We ran r2SCAN meta-GGA on Zn2NbTi (P4/mmm) and found that its real part of the dielectric function at 633 nm is 3.7 and its imaginary dielectric function ε2(633 nm) is 18. When Ba2BiGaO6 (R-3m) is calculated with r2SCAN meta-GGA, the calculated bandgap energy is 1.03 eV. We ran r2SCAN meta-GGA on SnGa3In4 (Pc) and found that its Fermi-level density of states is 0.42 per eV per atom. When InAg2GeSe4 (Pmn2_1) is calculated with HSE06 hybrid DFT, the bandgap calculated with spin–orbit coupling (SOC) is 0.00 eV. When PaAcCa2Sb4 (P2/m) is calculated with r2SCAN+rVV10, the Vzz at the Ac nucleus is 6.92 ×10²¹ V/m² and the EFG asymmetry parameter η at the Ac site is 0.59. We ran r2SCAN meta-GGA on Sn2NbTa5 (P-4m2) and found that its Ta–Nb nearest-neighbor distance is 2.63 Å, its Ta–Ta nearest-neighbor distance is 2.63 Å and its Ta–Sn nearest-neighbor distance is 2.95 Å. We ran r2SCAN+U shifted to the HSE06 gap on UTlCl4 (C2/c) and found that its nc(589 nm) is 1.01, its RI (589 nm, ⊥ bc plane) is 1.99 and its nb(589 nm) is 2.01. When GdKFr2Cl6 (Fm-3m) is calculated with r2SCAN+rVV10, the number of electrons in occupied 3p states per K atom is 6.0, the occupied K 3p band center relative to the valence band maximum is -10.58 eV, the number of electrons in occupied 5d states per Gd atom is 1.7, the number of electrons in occupied 4f states per Gd atom is 7.1, the occupied Gd 4f band center relative to the valence band maximum is -2.51 eV and the number of electrons in occupied 3p states per Cl atom is 5.6. When ScY3Sb4 (P2/c) is calculated with r2SCAN+rVV10, the Vzz at the Sc nucleus is -0.02 ×10²¹ V/m². We ran r2SCAN meta-GGA on MgPd12Ga3 (P4/mmm) and found that its calculated bandgap energy is 0.00 eV. We ran r2SCAN meta-GGA on PtScLa (P4/nmm) and found that its elastic stiffness C11 is 107 GPa, its elastic stiffness C12 is 55.2 GPa, its elastic stiffness C13 is 68.2 GPa, its elastic stiffness C33 is 121 GPa, its elastic stiffness C44 is 5.7 GPa and its elastic stiffness C66 is 19.9 GPa. When UKSe3S (P2_1/m) is calculated with r2SCAN+rVV10 shifted to the HSE06 gap, the calculated onset energy in excess of the band gap Eg is 0.06 eV, the energy at which direct absorption first reaches 10 per micrometre is 1.93 eV, the α_dir(589 nm) is 20 per μm and the ideal solar cell efficiency for a 0.5 μm thick absorber with direct absorption only is 28.0 %.